| Compound | Case | Theory | Remark | Switching barrier Eb [meV per formula unit] | Energy offset of the reversed-polarization state from the starting state, without dopant migration [meV per formula unit] |
|---|---|---|---|---|---|
| wurtzite ZnO with Al on 12.5% of the cation sites and compensating vacancies on 6.25% of the cation sites | stress-free, one quasi-random Zn39Al6O48 cell, uniform polarization reversal through the layered hexagonal structure | DFT-r2SCAN | not checked against measurements | 70.9 | -2.9 |